Simulation summary

With HSE, we obtain for red bronze KMo3O9 (space group C2/m) (on the r2SCAN+U structure) a calculated energy gap of 1.10 eV.